Calculated properties

DFT-r2SCAN gives 119Sn Mössbauer spectroscopy of Y6Ir2Sn in Immm a mean isomer shift δ with respect to CaSnO3 or SnO2 of 1.78 mm/s.
DFT-r2SCAN gives the 119Sn Mössbauer spectrum of YMg2Sn3 in Cmmm a mean isomer shift δ with respect to CaSnO3 or SnO2 of 2.28 mm/s.